First-principles data

crystal; space group; case; observed; functional; remark; result
L10 AgAu; -; +2% strain applied along the [100] axis; -; PET-OMat-S (machine-learned potential); -; "strain energy 1.100 meV atom⁻¹; σ_uniaxial (tensile > 0) 0.910 GPa"
C15 NaPt2; No. 227; -; -; AM05; doubtful; DOS near EF (about ±0.2 eV) 0.388 states/eV per atom
SnSi5; No. 156; in the GeSi5 lattice; -; r2SCAN meta-GGA; -; "average nearest-neighbor distance 2.323 Å; mean bond length between the Sn site and its 4 nearest neighbours 2.465 Å"
In3B2AlSb6; No. 21; -; -; GGA-PBEsol; -; volume per atom 27.3 Å3/atom
hcp Ir; P63/mmc; -; Ir (Fm-3m): bulk modulus 365.79 GPa (298 K); GGA-PBE; -; bulk modulus B0 348 GPa
GaAlSe3; No. 8; -; -; HSE06@PBE; -; computed minimum direct band gap 1.655 eV
Ga3ScO6; No. 146; -; -; GGA-PBEsol; -; computed minimum direct band gap 3.095 eV
MgHfO3; No. 99; -; -; mBJ; doubtful; directional harmonic mean hole mass ⟨1/mh*⟩⁻¹ 2.268 mₑ